Formula  Space group  Case  Method  Remark  Energy of substitution [eV]
AgAlSe2  P42/m  Cd substituting for Al, 1 in 8  DFT-PBEsol  -  2.08
Cu3AsS4  P-43m, no. 215  point defect Ta_As, 1 in 4  TPSS  doubtful: it includes the strain energy of another functional's geometry  -2.43
LiBa2PtO6  Fm-3m, no. 225  point defect Cu_Pt, 1 in 4  DFT-r2SCAN  -  3.10
Hf4AuZnC2  P-6m2, no. 187  point defect B_C, 1 in 8  DFT-PBEsol  -  1.20
PoSbI  C2/m, no. 12  point defect Se_I, 1 in 12  r²SCAN+D4  doubtful: it includes the strain energy of another functional's geometry  1.21
D019 MoCo3  P6_3/mmc, no. 194  point defect Ir_Mo, 1 in 6  AM05  doubtful: it includes the strain energy of another functional's geometry  0.88
SrAg6Zn6  C2/m, no. 12  point defect Au_Zn (site 1 of 2), 1 in 12  DFT-PBEsol  -  -0.45
Na2MnTiS4  P2/m, no. 10  point defect Cu_Mn, 1 in 4  DFT-PBEsol  -  1.08
Ga8PAs6Sb  Pm, no. 6  point defect Bi_As (site 6 of 6), 1 in 12  DFT-PBEsol  -  1.10
AlB2-type YB2  P6/mmm, no. 191  point defect Rh_Y, 1 in 8  DFT-r2SCAN  -  1.49
CaCdI4  C2/m  Se substituting for I (next to 1 Ca and 2 Cd), 1 in 24  r²SCAN+D3(BJ)  -  1.99
TaSi3C4  Amm2, no. 38  point defect Nb_Ta, 1 in 4  DFT-PBEsol  -  0.13